| compound | system | functional | remark | isotropic hyperfine constant a(²⁹Si) [MHz] | A_dip(²⁹Si) (A∥ = A_iso + 2A_dip) [MHz] |
|---|---|---|---|---|---|
| 4H-SiC | substitutional vanadium on the Si site complexed with substitutional F on the C site, 4H polytype, charge +1, spin 3/2, on the hexagonal site of C and the quasi-cubic site of Si, about C1 symmetry, nucleus: Si with 4 C at 1.85 to 1.89 Å, 3.16 Å from the atom with the most spin | PBEsol on HSE06 geometries | this charge is never the stable one; a state with opposed spins is lower; the ground state is unsure; the isotropic part lacks core polarization | -13.2 | -0.74 |
| Si | substitutional Se atom complexed with a substitutional Al atom (Se_Si–Al_Si), charge 0, spin 1/2, about C3v symmetry, nucleus: Si with 3 Si at 2.34 Å and 1 Se at 2.50 Å, with the most spin, mean of 3 alike | r²SCAN on HSE06 geometries | probably depends on the cell's size; the isotropic part lacks core polarization | -38.5 | -13.3 |